First-principles data

| Formula | Theory | Remark | Static k value |
|---|---|---|---|
| amorphous Al50Sr50 oxide | r2SCAN meta-GGA | a learned potential made the glass | 10.7 |